At the AM05 level, rhombohedral Pt₂V₃Ta₃ (R32) shows a density of states within about 0.4 eV of the Fermi level of 1.160 states/eV per atom. At the HSE06 hybrid DFT level, the (112̄0) face of trigonal Cu₂AgCo₃ (P3m1) (film thickness 3.8 Å) shows a density of states within about 0.2 eV of the Fermi level of 0.249 states/eV per atom. At the HISS level, orthorhombic Ge₂N₂O (Cmc2₁) shows a calculated widest gap near the Fermi level of 5.662 eV and a calculated gap between filled and empty levels of 5.662 eV. At the r2SCAN meta-GGA level, the (101̄0) face of hexagonal Al₃PdSc₃Si₂ (P6̄2m) (film thickness 11.4 Å) shows a surface energy of 1.42 J/m². At the HSE06 hybrid DFT level, the (010) surface of HfSnGe2O8 (Imm2) (9.9 Å film) shows an electron affinity of 4.73 eV. According to MS2, a neutral hydrogen interstitial (Hᵢ) in trigonal strontium borophosphate (P3₁21) (24-atom supercell, elemental reference states) (remark: doubtful: it includes the strain energy of another functional's geometry) has a defect formation energy of 2.87 eV. At the DFT (PBEsol) level, the (11-20) surface of SrCa8Pd6 (R-3) (8.6 Å film) shows a work function of 3.00 eV. At the r2SCAN+rVV10 level, monoclinic SnTaSSe₃ (Pm) (remark: doubtful: it includes the strain energy of another functional's geometry) shows an energy of formation of -0.70 eV per atom. According to r2SCAN meta-GGA, an yttrium-on-silver substitution (Y_Ag) in delafossite silver aluminate (R3̄m) (25% Y doping) has a lattice constant a of 2.904 Å, a lattice constant c of 18.99 Å, a mean distance from the doped site to its 2 nearest neighbours of 2.182 Å and a change in volume per atom of 4.988 %. According to r2SCAN meta-GGA, the (110) face of monoclinic Nb₂Hf₂CN₃ (P2/m) (film thickness 10.7 Å) has a density of states within about 0.2 eV of the Fermi level of 0.338 states/eV per atom. According to DFT (PBEsol), a silver-on-palladium substitution (Ag_Pd) (site 1 of 3) in tetragonal ZnPd₄Ca₂Ge₃ (P4̄m2) (1 out of 16) has a substitution energy of 1.10 eV. At the PET-OMat-S (machine-learned potential) level, a neutral vacancy on the platinum sublattice (V_Pt) (site 1 of 4) in tetragonal InZn₂Pt₉ (P4/mmm) (24-atom supercell, elemental reference states) shows a defect formation energy of 0.88 eV. According to HSE03, the (010) face of orthorhombic Co₃FeGe (Cmcm) (film thickness 14.1 Å) has a calculated band gap of 0.00 eV. At the r2SCAN meta-GGA level, the (100) face of orthorhombic Mn₂CaNP (Cmcm) (film thickness 3.6 Å) shows a mean distance to the nearest neighbour of 2.041 Å, a distance between the film's outermost nuclei of 2.220 Å and a shortest distance between two atoms of 1.851 Å. According to MACE-MPA-0+D3(BJ) (machine-learned potential), a lanthanum-on-zirconium substitution (La_Zr) (next to 6 S) in trigonal ordered Hf₀.₆Zr₀.₄S₁.₂Se₀.₈ (P3m1) (1 out of 6) has a substitution energy of 0.38 eV. At the DFT (PBEsol) level, CrFe2Al (P4/mmm) shows a calculated band gap of 0.00 eV.